Computed values

compound  symmetry  functional  Fermi-level density of states [per eV per atom]
Nb2MnSi3  P63/mmc  r²SCAN  0.34
tetragonal Ca2NiAl4Ge2 (calcium nickel aluminum germanide)  I4/mmm  r²SCAN  0.30
tetragonal Ba2Au2Al6Si3 (barium gold aluminum silicide)  I4mm  r²SCAN  0.33
Sr2NiPdAl4  Amm2  r²SCAN  0.42
tetragonal V-Co-Al compound VCoAl2  P4/mmm  r²SCAN  0.39
YCo2Si2  I4/mmm  r²SCAN  0.42
orthorhombic Sr-La-Ag compound SrLa5Ag6  Cmmm  r²SCAN  0.76
FeCoP  P-62m  r²SCAN  0.15